Re in P6_3/mmc, no. 194, unsupported (10-10) film with a thickness of 1.19 nm, made, 10 atomic layers, both faces Re-terminated and cut 0.80 Å above the next layer, 300 K, current along [1-210] by PBEsol + non-self-consistent spin-orbit coupling on rescaled r2SCAN geometries (remark: not checked against measurements) → ballistic conductance per unit width at E − E_F = -0.2 eV 15.0 G₀/nm, ballistic conductance per unit width at E − E_F = -0.1 eV 15.0 G₀/nm, ballistic conductance per unit width at E − E_F = +0.1 eV 14.8 G₀/nm, ballistic conductance per unit width at E − E_F = +0.2 eV 15.0 G₀/nm
Al3Ti in I4/mmm, free-standing 3.21 nm thick (001) film, D022 structure, 15 atomic layers, both faces Al-terminated, 300 K, current along [110] by PBEsol on rescaled r2SCAN geometries (remark: not checked against measurements) → ballistic conductance per unit width at E − E_F = -0.2 eV 18.6 G₀/nm, ballistic conductance per unit width at E − E_F = -0.1 eV 16.8 G₀/nm, ballistic conductance per unit width at E − E_F = +0.1 eV 15.1 G₀/nm, ballistic conductance per unit width at E − E_F = +0.2 eV 14.4 G₀/nm
NbSi2 in P6_222, no. 180, unsupported (10-10) film with a thickness of 1.2 nm, made, 17 atomic layers, both faces Si-terminated and cut 0.66 Å above the next Si layer, 300 K, current along [0001] by RPBE on rescaled r2SCAN geometries (remark: not checked against measurements) → width-normalised Sharvin conductance G_Sh/W 5.26 G₀/nm, area-normalized ballistic conductance 0.336 ×10¹⁵ S/m², per-area ballistic conductance ratio (G/A)/(G/A)_bulk 0.989, ratio of electrical conductivity to that of the bulk for a common constant relaxation time 0.405
NbAs in I4_1md, no. 109, unsupported (112) film with a thickness of 0.68 nm, made, 6 atomic layers, unlike faces with the top one Nb-terminated, with 3.2 Cl atoms/nm² adsorbed in an ordered layer on the top face, 300 K, current along [11-1] by RPBE on rescaled r2SCAN geometries (remark: not checked against measurements; functionals differ widely on its moments; very sensitive to the Fermi level) → ballistic conductance per unit width at E − E_F = -0.2 eV 1.43 G₀/nm, ballistic conductance per unit width at E − E_F = -0.1 eV 0.993 G₀/nm, ballistic conductance per unit width at E − E_F = +0.1 eV 2.01 G₀/nm, ballistic conductance per unit width at E − E_F = +0.2 eV 2.46 G₀/nm